First-principles data

According to r2SCAN, Os2ScTa (Fm-3m) has a G of 136 GPa and a tensile modulus of 345 GPa. According to r2SCAN+rVV10, the (010) surface of TlHg3Cd3SnAs3Se12 (P1) has a surface energy per unit area of 0.42 J/m^2. At the r2SCAN level, HgCdP4 (Pc) shows a G of 31 GPa and a tensile modulus of 80 GPa. At the r2SCAN level, SiB (P63/mmc) shows an absorption length at 30.4 nm (TDDFT) of 97.6 nm, an absorption length at 58.4 nm (TDDFT) of 21.9 nm, a reflectivity at 30.4 nm (TDDFT) of 0.62 % and a reflectivity at 58.4 nm (TDDFT) of 30.9 %.